Task: estimate the r2SCAN meta-GGA result for calcite-type ZnCO3.
Answer: theoretical widest band gap in the vicinity of the Fermi level 4.337 eV and theoretical HOMO-LUMO energy gap ΔEHL 4.337 eV

Task: estimate the HSE06@PBE result for neutral Ta_i in Na2TaNbO6 [R3] (40-atom simulation cell).
Answer: theoretical widest band gap in the vicinity of the Fermi level 3.393 eV, theoretical HOMO-LUMO energy gap ΔEHL 1.525 eV, total spin magnetic moment of the cell 1 μ_B and maximum atom-resolved spin moment 0.543 μ_B